With r2SCAN ΔSCF on r2SCAN+rVV10 geometries, we obtain for a C atom (in C2H5Zn; bonded to 3 H and C) of the adsorbed product of the step O-H* + ZnEt2 → O-ZnEt* + C2H6 on hydroxylated m-HfO2(-111) with 2.3 terminal OH, 2.3 bridging OH and 2.3 H2O per nm² (adsorbate coverage of 0.76 per nm²) (remark: not checked against measurements; the product may have lower forms) a C 1s binding energy shift vs. C bonded to 3 H and C in gas-phase DEZ of -0.91 eV, an initial-state part of the C 1s shift (relative to C bonded to 3 H and C in gaseous ZnEt2) of 0.34 eV and a final-state (screening) part of the C 1s shift relative to C bonded to 3 H and C in gaseous ZnEt2 of -1.25 eV.